Calculated properties

Within r2SCAN ΔSCF on r2SCAN+rVV10 geometries, a C atom (bonded to 2 H, O and C; one of 4 alike) of intact adsorbed Si(OEt)4 on clean monoclinic HfO2(001) surface (adsorbed at an areal density of 0.95/nm²) (remark: its lab check passed, but had no case like this; the surface is metastable, as it has a lower form; partly dissociated, with a bond stretched by over 18%; at best metastable, as a reacted form is lower) is found to have a C 1s core-level binding energy (CLBE, from the surface's pre-adsorption vacuum level, aligned to one measured peak) of 291.96 eV.